Calculated properties

We ran r2SCAN on the titanium palladium silicide TiPdSi [Pnma] and found that its magnetization M is 0.00 Bohr magnetons per atom.